Calculated properties

When CsRh48Te8 in P4mm is calculated with r2SCAN+rVV10, the formation energy per atom is -0.09 eV per atom.
When the (221) surface of ScNi in Pm-3m (spin-unpolarized) is calculated with r2SCAN meta-GGA, the work function φ is 3.37 eV.